Compound	Symmetry	System	Method	Result	experimental value
VO2F	Cc	no spin	r²SCAN+rVV10	volume per atom 11.7 Å^3/atom	-
Pd4Y3Ca	Im-3m	wavelength: 633, thickness: 10	PBEsol, from the optical spectrum	intraband plasma frequency 5.88 eV	-
Ag11Yb3	Amm2	-	r2SCAN	shear modulus 20 GPa	-
shandite-type Pb2Pd3Se2	-	-	anisotropic Eliashberg theory in PBEsol	superconducting transition temperature from anisotropic Eliashberg theory 2.0 K	-
CoKRbH5	Imma	-	r2SCAN	maximum zone-center phonon frequency without the nonanalytic correction 1777 cm⁻¹; frequency of the most intense IR-active mode 854 cm⁻¹; fraction of the total IR intensity in the strongest line 26 %; IR intensity of the strongest mode 3239 km/mol per formula unit; summed intensity of all IR-active modes per unit volume 104.33 km/mol per Å³	-
TlP	P3121	-	r2SCAN	enthalpy of formation 0.13 eV per atom	-
TlF-I	P4/nmm	-	rev-vdW-DF2	E_exfol 13.8 meV/Å^2	-
ZnCa2	Pnma	-	r²SCAN+rVV10	volume per atom 32.2 Å^3/atom	-
Sc3Li2O5	C2/m	wavelength: 633, thickness: 200	PBEsol, for the best-conducting or the mean polarisation	lowest plasmon energy ħω_p (highest-conductivity or averaged polarization) 2.05 eV; ħω at interband Im ε = 1 (best-conducting or mean polarization) 4.83 eV	-
PdCs3H3	P4/mmm	-	HSE06	calculated VBM–CBM gap 1.90 eV	-
SrCO3	Ama2	-	r2SCAN	density ρ 3.50 g cm⁻³; cohesive energy of the solid 5.97 eV per atom	SrCO3 (strontianite, Pnma): density 3.7 g/cm³
Cd2Mg6Sr	P4/mmm	-	linear response in r²SCAN	λ 0.33	-
Mo2P3	P63/mmc	-	r2SCAN	enthalpy of formation -0.60 eV per atom	-
RuLa2ON2	Imm2	-	PBE	density ρ 7.63 g cm⁻³; formation energy with respect to competing phases 5 meV atom⁻¹; cohesive energy of the solid 6.33 eV per atom; Fermi-level density of states 0.25 per eV per atom	-
BaAgPS4	I-4	-	HSE06	calculated smallest direct band-gap energy E_g,dir 2.32 eV	-
Zn5Sr	P6/mmm	-	r2SCAN	density ρ 6.31 g cm⁻³; formation energy with respect to competing phases 27 meV atom⁻¹; cohesive energy of the solid 1.76 eV per atom; Fermi-level density of states 0.33 per eV per atom	-